[a mean-field microkinetic model on RPBE//rev-vdW-DF2 (worse than guessing on published processes)] thermal Ru ALD on Ru(0001) using Ru(C6H6)(chd) followed by (CH3)3CNH2, doses: 10 Pa for 2 s then 100 Pa for 10 s, with 5 s purges, chd: 1,3-cyclohexadiene (remark: this model missed its lab check; the model has no sink for the precursor's carbon, so any that stays limits growth; no growth of Ru; that may be false, as this functional puts deposition too far uphill): net Ru growth per cycle at 100 °C = 0.00 atoms/nm², net Ru growth per cycle at 200 °C = 0.00 atoms/nm²